Within r2SCAN+rVV10, AuIn2SnBi (P3m1) is found to have a volume of 27.0 A^3/atom.
Pb2GeSe4 (P21/m, monoclinic) was studied in DFT-HSE06, where its volume equals 28.7 A^3/atom.